Calculated properties

| Crystal | Symmetry | Theory | Theoretical E$_g$ [eV] |
|---|---|---|---|
| SnZnO2 | Pm | HSE03 | 1.64 |